reaction Rh(C2H4)2(acac)* → Rh(C2H4)(acac)* + C2H4* on Rh(111) precovered with 15.9 Zn per nm², 1.57 nm² cell, acac: acetylacetonate | RPBE//rev-vdW-DF2 (remark: the reactant is unbound in this method, so this means little) | forward activation barrier from the adsorbed reactant 1.27 eV
CH3O(ads) → CH3(ads) + O(ads) on the Ir(100) surface | RPBE//rev-vdW-DF2 | forward activation barrier from the adsorbed reactant 1.70 eV
elementary step SiH2I2* → SiHI2* + H* on RuSi(110) (CsCl structure, Ru/Si termination) precovered with 12.3 O nm⁻², surface cell area 0.97 nm² | optB88-vdW//rev-vdW-DF2 (remark: the same calculation in rev-vdW-DF2 missed its lab check on clean surfaces' barriers; the surface itself rearranges; the layer rearranges into a lower form than its reference; it may split as it lands; the layer has a lower arrangement that the search missed; counts from the reactant's rearranged layer; the search may have missed a lower arrangement of the layer; may include a further rebuilding of the surface) | forward activation barrier from the adsorbed reactant 0.96 eV
the reaction SiCl4* → SiCl3* + Cl* on Si-terminated C54-TiSi2(111) precovered with 5.9 I per nm², 1.36 nm² cell | optB88-vdW//rev-vdW-DF2 (remark: the same calculation in rev-vdW-DF2 missed its lab check on clean surfaces' barriers; the layer has a lower arrangement that the search missed; the barrier may be too high, as the path starts above the reactants' lowest state; the layer rearranges into a higher form than its reference, and a lower one may exist; DFT didn't follow the whole path) | forward activation barrier from the adsorbed reactant 1.87 eV | TS energy vs. gas-phase reactant 1.32 eV | difference in gas-referenced transition-state energy between the covered and clean surfaces (covered − clean) 1.15 eV
HCOOH* dissociation to CHOH* + O* on CO/Ru(10-15) with 8.9 CO species/nm², surface cell area 1.35 nm² | r²SCAN+rVV10//rev-vdW-DF2 (remark: the same calculation in rev-vdW-DF2 missed its lab check on clean surfaces' barriers; the layer rearranges into a higher form than its reference, and a lower one may exist; the barrier may be too high, as the path starts above the reactants' lowest state; the search may have missed a lower arrangement of the layer) | forward activation barrier from the adsorbed reactant 1.26 eV | activation energy of the reverse reaction from the separately adsorbed products 0.92 eV
the reaction CH2CHCH2* → CH2CHCH* + H* on Si-terminated MnP-type RhSi(011) (axes b < a < c) precovered with 6.3 Cl per nm², 1.58 nm² cell | r²SCAN+rVV10//rev-vdW-DF2 (remark: the same calculation in rev-vdW-DF2 missed its lab check on clean surfaces' barriers; the barrier may be too low, as DFT didn't follow the whole path) | forward activation barrier from the adsorbed reactant 1.03 eV | activation energy of the reverse reaction from the separately adsorbed products 1.32 eV | difference in gas-referenced transition-state energy between the covered and clean surfaces (covered − clean) 0.75 eV
CH3CCHCCH2(a) → CH3CCHCCH(a) + H(a) on the Al-terminated (10-11) face of Ni2Al3 | rev-vdW-DF2 (remark: this method missed its lab check) | forward activation barrier from the adsorbed reactant 1.16 eV
adsorbed CH3CC → adsorbed CH2CC + adsorbed H on θ-CuAl2(101) with Al/Cu termination | r²SCAN+rVV10//rev-vdW-DF2 (remark: the same calculation in rev-vdW-DF2 missed its lab check) | forward activation barrier from the adsorbed reactant 1.21 eV
splitting of adsorbed SiF4 into adsorbed SiF3 and one F adatom on the Si-terminated (112) face of tetragonal WSi2 precovered with fluorine at an areal density of 9.6 atoms/nm², surface cell area 1.24 nm² | optB88-vdW//rev-vdW-DF2 (remark: the same calculation in rev-vdW-DF2 missed its lab check on clean surfaces' barriers; the surface itself rearranges; may include a further rebuilding of the surface) | forward activation barrier from the adsorbed reactant 2.24 eV | TS energy vs. gas-phase reactant 1.81 eV | difference in gas-referenced transition-state energy between the covered and clean surfaces (covered − clean) 1.20 eV
reaction Al(N(CH3)2)3* → Al(N(CH3)2)2* + N(CH3)2* on Al/Sc-terminated Al3Sc(111) precovered with 15.3 Al per nm², surface cell area 2.03 nm² | optB88-vdW//rev-vdW-DF2 (remark: the same calculation in rev-vdW-DF2 missed its lab check on clean surfaces' barriers; the surface itself rearranges; the layer rearranges into a higher form than its reference, and a lower one may exist) | forward activation barrier from the adsorbed reactant 0.88 eV | TS energy vs. gas-phase reactant -1.93 eV | difference in gas-referenced transition-state energy between the covered and clean surfaces (covered − clean) -0.34 eV
I loss from adsorbed AlI3 to give AlI2* and I* on the Al/Ni termination of NiAl(110) after preadsorption of 3.2 CH2CHCH2/nm², surface cell area 0.94 nm² | RPBE//rev-vdW-DF2 (remark: the layer rearranges into a higher form than its reference, and a lower one may exist; the surface itself rearranges; the reactant is unbound in this method, so this means little) | forward activation barrier from the adsorbed reactant 0.44 eV
the reaction RuH(PF3)* → Ru(PF3)* + H* on Al/Ru-terminated RuAl(110) | rev-vdW-DF2 (remark: this method missed its lab check; a ligand is bound by another atom than usual; the barrier may be far too high, as the path may not begin at the reactant's lowest pose) | forward activation barrier from the adsorbed reactant 0.53 eV
HCOOH* dissociation to CHOH* + O* on N(CH3)2/Mo(110) with 4.5 N(CH3)2 species/nm², surface cell area 1.12 nm² | optB88-vdW//rev-vdW-DF2 (remark: the same calculation in rev-vdW-DF2 missed its lab check on clean surfaces' barriers; the layer rearranges into a higher form than its reference, and a lower one may exist) | forward activation barrier from the adsorbed reactant 0.32 eV | activation energy of the reverse reaction from the separately adsorbed products 1.72 eV | difference in gas-referenced transition-state energy between the covered and clean surfaces (covered − clean) 0.61 eV
Al(CH3O)(CH3)* → Al(CH3)* + CH3O* on D0₂₃ ZrAl3(110) (Al-terminated) | RPBE//rev-vdW-DF2 | forward activation barrier from the adsorbed reactant 0.65 eV
reaction Ni(CH2CHCH2)(Cp)* → Ni(CH2CHCH2)* + (Cp)* on Ni/Si-terminated NiSi(111) precovered with 1.9 (Cp) per nm², surface cell area 1.54 nm² | RPBE//rev-vdW-DF2 (remark: a lower path may have been missed) | forward activation barrier from the adsorbed reactant 0.59 eV | TS energy vs. gas-phase reactant 0.37 eV
the reaction PH* → H* + P* on Cu(111) | RPBE//rev-vdW-DF2 | forward activation barrier from the adsorbed reactant 0.43 eV
reaction HfCp(NH)* → Hf(Cp)* + NH* on Hf/N-terminated HfN(100) | r²SCAN+rVV10//rev-vdW-DF2 (remark: the same calculation in rev-vdW-DF2 missed its lab check) | forward activation barrier from the adsorbed reactant 2.39 eV
I loss from SiH2I2* to give SiH2I* and I* on the Si-terminated (10-12) facet of TaSi2 already carrying 11.8 Si adatoms per nm², surface cell area 1.53 nm² | optB88-vdW//rev-vdW-DF2 (remark: the same calculation in rev-vdW-DF2 missed its lab check on clean surfaces' barriers) | forward activation barrier from the adsorbed reactant 0.39 eV | activation energy of the reverse reaction from the separately adsorbed products 1.55 eV | TS energy vs. gas-phase reactant -0.43 eV
reaction cyclo[CCCHCHCH]* → CHCHCHCC* on Al/Cu-terminated η2-CuAl(001) (axes b < c < a) | RPBE//rev-vdW-DF2 | forward activation barrier from the adsorbed reactant 1.83 eV
the reaction SiH3N(CH3)2* → N(CH3)2* + SiH3* on Si-terminated PtSi(011) (axes b < a < c) precovered with 6.3 Cl per nm², 1.58 nm² cell | r²SCAN+rVV10//rev-vdW-DF2 (remark: the same calculation in rev-vdW-DF2 missed its lab check on clean surfaces' barriers; the surface itself rearranges) | forward activation barrier from the adsorbed reactant 1.23 eV | TS energy vs. gas-phase reactant 0.86 eV
the reaction SiHCH3* → CH3* + SiH* on Co/Si-terminated CoSi2(110) | optB88-vdW//rev-vdW-DF2 (remark: the same calculation in rev-vdW-DF2 missed its lab check) | forward activation barrier from the adsorbed reactant 0.91 eV
decomposition of adsorbed BHN(C(CH3)(NCH3))(CH3) to adsorbed N,N'-dimethylacetamidinate and adsorbed BH over Co(0001), Me-amd: N,N'-dimethylacetamidinate | r²SCAN+rVV10//rev-vdW-DF2 (remark: the same calculation in rev-vdW-DF2 missed its lab check) | forward activation barrier from the adsorbed reactant 0.73 eV
AlH(CH3)2* → AlH(CH3)* + CH3* on Br-precovered, Al-terminated Al3Ta(110) (7.2 Br/nm²), surface cell area 1.4 nm² | r²SCAN+rVV10//rev-vdW-DF2 (remark: the same calculation in rev-vdW-DF2 missed its lab check on clean surfaces' barriers; the surface itself rearranges; the layer rearranges into a lower form than its reference; the layer has a lower arrangement that the search missed; counts from the reactant's rearranged layer; the top may be too high, as its layer is in a higher form than the reactant's; may include a further rebuilding of the surface) | forward activation barrier from the adsorbed reactant 0.35 eV
reaction Ti(N(CH3)2)3(Cp)* → Ti(cyclo[CCHCHCHCH])(N(CH3)2)3* + H* on N/Ti-terminated TiN(100) | optB88-vdW//rev-vdW-DF2 (remark: the same calculation in rev-vdW-DF2 missed its lab check) | forward activation barrier from the adsorbed reactant 1.02 eV
surface reaction Ti(CH2)Cl3_ads → TiCl3_ads + CH2_ads at the Si/Ti-terminated (0001) surface of Ti5Si3 | RPBE//rev-vdW-DF2 (remark: the program warned about an electronic state; the top lies below the separated reactants or products) | forward activation barrier from the adsorbed reactant -0.04 eV
reaction Hf(CH3)(Cp)* → Hf(Cp)* + CH3* on Si-terminated HfSi(210) (axes b < c < a) | r²SCAN+rVV10//rev-vdW-DF2 (remark: the same calculation in rev-vdW-DF2 missed its lab check) | forward activation barrier from the adsorbed reactant 1.60 eV
dissociation of Al(CH3)2Cl* into Al(CH3)Cl* and CH3* on the Al/Ir-terminated IrAl(110) surface precovered with 15.6 Ir atoms per nm², surface cell area 1.02 nm² | rev-vdW-DF2 (remark: this method missed its lab check on clean surfaces' barriers; a bond is so stretched that an adsorbate may be little more than its pieces; an adsorbed state may be short-lived; it may split as it lands; further bonds break past the saddle) | forward activation barrier from the adsorbed reactant 0.20 eV
cyclo[CH2CH2CH2CH2CH2CH](ads) → cyclo[CH2CH2CH2CH2CHCH](ads) + H(ads) over Si-terminated Mo5Si3 (110) | r²SCAN+rVV10//rev-vdW-DF2 (remark: the same calculation in rev-vdW-DF2 missed its lab check; the barrier may be too low, as DFT didn't follow the whole path) | forward activation barrier from the adsorbed reactant 1.16 eV